compound & symmetry & system & functional & result \\
\hline
MoTe0.515Se1.485 & R3m, No. 160 & random solid solution & r²SCAN+rVV10 & mean nearest neighbour distances (Mo–Se) 2.53 Å; mean nearest neighbour distances (Mo–Te) 2.71 Å \\
Al0.111In0.889As & F-43m, No. 216 & random solid solution & r²SCAN+rVV10 & mean nearest neighbour distances (In–As) 2.63 Å; mean nearest neighbour distances (Al–As) 2.48 Å \\